{"compound": "TiRh₂Zn", "space_group": "Fm-3m", "method": "DFT-LDA", "DOS near EF (about ±0.2 eV) [states/eV per atom]": 0.168, "Fermi velocity averaged over the Fermi surface [10⁵ m/s]": 4.422}